First-principles data

[FeCl6]³⁻ in aqueous solution (octahedral structure, 2S + 1 = 6) was studied in B3LYP-D4/C-PCM with no outer waters, where its internuclear distance of the Fe–Cl bond equals 2.461 angstrom.
[FeCl(OH)(H2O)4]⁺ in aqueous solution (octahedral structure, 2S + 1 = 6) was studied in B3LYP-D4/C-PCM with no outer waters, where its internuclear distance of the Fe–Cl bond equals 2.288 angstrom, its r(Fe-OH) equals 1.848 angstrom, its minimum Fe–O(H2O) bond distance equals 2.134 angstrom and its longest Fe–O(H2O) bond equals 2.185 angstrom.